With r2SCAN+rVV10, we obtain for NiRb2P [#164] a mean atomic volume of 30.2 Å3/atom.
With PBEsol, harmonic, we obtain for SnPb5Na2 [#123] a lowest non-acoustic phonon frequency at Γ using the PBEsol functional (negative values denote imaginary modes) of 37 cm⁻¹, a PBEsol maximum zone-center phonon frequency without the nonanalytic term of 155 cm⁻¹, a lowest cell-doubling zone-boundary phonon frequency from PBEsol (imaginary frequencies given as negative) of 23 cm⁻¹, a largest imaginary phonon frequency from PBEsol (shown as negative, 0 if none) of 0 cm⁻¹, an upper edge of the PBEsol phonon spectrum of 157 cm⁻¹ and an average phonon frequency (PBEsol) of 77 cm⁻¹.
With HSE06+D3, we obtain for SrBiTe2Br [P3m1] a computed E_g^dir of 2.01 eV, a volumetric mass density of 6.11 g/cm^3 and an E_compound − E_competing phases of 70 meV/atom.
Calculations on chalcopyrite BeCN2 with r2SCAN yield a static relative permittivity of 7.0.
With r2SCAN, we obtain for ZnCdSi2O6 [#15] a mean atomic volume of 11.2 Å3/atom.
With r2SCAN+rVV10, we obtain for YBaTe2 [#166] a magnetization M of 0.00 Bohr magnetons per atom.
With r2SCAN, we obtain for InNa3Cl4 [#160] (no spin) a mean atomic volume of 25.4 Å3/atom.
Calculations on dolomite-type barium titanium borate with PBEsol yield a magnetization M of 0.00 Bohr magnetons per atom.